formula, space group, system, functional, remark, result
3R-indium monoselenide, -, molybdenum interstitial (Mo_i), HSE06, this charge state isn't settled, Mo–Se nearest-neighbour bond length for charge +3 2.68 Å; Mo–Se nearest-neighbour bond length for charge +2 2.69 Å; Mo–Se nearest-neighbour bond length for charge +1 2.74 Å; Mo–In nearest-neighbour bond length for charge -1 2.70 Å
GeAsSe, Pnna, interstitial Mo, HSE06, this charge state isn't settled, Mo–Se nearest-neighbour bond length for charge +3 2.56 Å; Mo–Ge nearest-neighbour bond length for charge +2 2.57 Å; Mo–Ge nearest-neighbour bond length for charge +1 2.41 Å; Mo–Ge nearest-neighbour bond length for charge 0 2.46 Å; Mo–Ge nearest-neighbour bond length for charge -1 2.43 Å; Mo–Ge nearest-neighbour bond length for charge -4 2.46 Å
substitutional Mo on the W site with an adjacent H adatom in freestanding single-layer 2H-WSe2, -, -, HSE06, "the same atoms are lower as another defect; such sites, shapes and spins missed their lab check", "d(Mo–Se) to the nearest neighbour at q = 0 2.50 Å; Bader partial charge on the Mo atom, cell charge 0 0.99 e; d(H–Se) to the nearest neighbour at q = 0 1.53 Å; height of hydrogen above the surface atomic plane of the 2D layer (charge state 0) 1.14 Å; Bader partial charge on the H atom, cell charge 0 -0.08 e; net spin polarization N_↑ − N_↓ in the -1 charge state 0.0 μ_B"
α-arsenic triselenide, -, "molybdenum incorporated on the arsenic sublattice (MoAs), site 4e (3 × Se, mean bond length 2.43 Å)", DD-RSH-CAM, -, "Mo–Se nearest-neighbour bond length for charge -1 2.48 Å; Mo displacement from the ideal lattice site, charge state -1 0.73 Å"